Within PBEsol, wurtzite Al0.75Sc0.25N with Y on 16.7% of the cation sites ((0001) film at +2% biaxial strain, one quasi-random Al28Sc12Y8N48 cell, uniform polarization reversal through the layered hexagonal structure) (remark: the same calculation in r2SCAN+rVV10 missed its lab check; real films switch at far lower fields) is found to have an intrinsic switching field from the maximum slope of the energy path, forward of 11.8 MV/cm and an intrinsic E<sub>c</sub> from the steepest slope of the path (backward) of 12.2 MV/cm.
Within rev-vdW-DF2//r2SCAN+rVV10, the reaction MoO2Br2 → MoO2Br* + Br* at a full inhibitor layer of acetylacetone (enol) (bound by Hacac + OH* → C5H7O2* + H2O; 3.6 per nm²), less one molecule per cell, on a-Al<sub>2</sub>O<sub>3</sub> with a surface OH coverage of 7.2 per nm² (1.11 nm² cell) (remark: not checked against measurements; from a constrained structure, not a true saddle; one patch of a glass that a learned potential made; the slab has a lower form) is found to have an apparent barrier (transition state vs. separated reactants) of 0.25 eV, an activation energy from the adsorbed state of 1.05 eV and a ΔE<sub>TS</sub> = E<sub>TS</sub>(with inhibitor) − E<sub>TS</sub>(without inhibitor), best site on each surface of 0.40 eV.